Task: estimate the Meep, on r2SCAN with the gap of HSE06 result for orthorhombic ZnFe2S3 (space group Cmc2_1, orthorhombic).
Answer: wire grid polarizer contrast ratio at 193 nm 31.2 dB and WGP transmittance at 193 nm 31 %

Q: What does r2SCAN+rVV10 give for SnGeSe2 (space group R3m) (temperature: 300)?
A: The largest principal value of the r2SCAN BTE lattice thermal conductivity tensor at room temperature is 1.38 W/(m·K), the isotope-pure κph at room temperature, averaged over directions (BTE, r2SCAN) is 1.26 W/(m·K), the Γ_4ph/Γ_total of heat-carrying phonons at room temperature (r2SCAN, BTE) is 11.0 %, the mean free path above which phonons carry half of the heat at room temperature (Boltzmann transport, r²SCAN) is 4.2 nm, the phononic thermal conductivity κph parallel to the crystallographic a axis at room temperature from the BTE at the r2SCAN level is 1.38 W/(m·K) and the κL along b at room temperature (r2SCAN, phonon BTE) is 1.38 W/(m·K).

Q: What does r2SCAN+rVV10 give for orthorhombic Sr2PaP3 (space group Immm, orthorhombic)?
A: The magnetic moment per atom is 0.00 μB/atom.

Task: estimate the DFT (PBEsol) result for orthorhombic VIrB (space group Pnma, orthorhombic).
Answer: modulus of rigidity 125 GPa and Young's modulus 330 GPa